Within OFR2, In2Ga2Al3P7 (indium gallium aluminum phosphide) [#160] (remark: doubtful: it includes the strain energy of another functional's geometry) is found to have a ΔHf of -0.48 eV atom⁻¹.
Ti2Mo [P4/mmm] was studied in MACE-MPA-0 (machine-learned potential), where its ΔHf equals -0.04 eV atom⁻¹.
Ga3AlN3P [P3m1] was studied in r2SCAN+SOC, where its ΔHf equals -0.62 eV atom⁻¹.
VCr intermetallic [#221] was studied in LDA, where its ΔHf equals -0.09 eV atom⁻¹.
Within PET-MAD-S 1.6 (machine-learned potential), BeMg3Se4 (beryllium magnesium selenide) [#121] is found to have a ΔHf of -1.31 eV atom⁻¹.
In3Ga2AsSb4 [#160] was studied in AM05 (remark: doubtful: it includes the strain energy of another functional's geometry), where its ΔHf equals -0.11 eV atom⁻¹.
Zr3PtPd2Al3 intermetallic [#189] was studied in HSE06 (remark: doubtful: it includes the strain energy of another functional's geometry), where its ΔHf equals -0.98 eV atom⁻¹.
Within N12, double perovskite Ba2ScNbO6 is found to have a ΔHf of -3.10 eV atom⁻¹.
SrCaCdTeO6 [#8] was studied in r2SCAN+D3(BJ)-ATM (remark: doubtful: it includes the strain energy of another functional's geometry), where its ΔHf equals -2.20 eV atom⁻¹.
Within HSE06, Ti2PdTe3Se3 [#146] (remark: doubtful: it includes the strain energy of another functional's geometry) is found to have a ΔHf of -0.82 eV atom⁻¹.
OsPdAs (osmium palladium arsenide) [#216] was studied in PBEsol, where its ΔHf equals 0.14 eV atom⁻¹.
Y4Ru3Pd intermetallic [#123] was studied in PET-OMat-S (machine-learned potential), where its ΔHf equals -0.45 eV atom⁻¹.